1. Ba2CoMnO5 [P4/mmm]: LDA+U calculated band gap 0.00 eV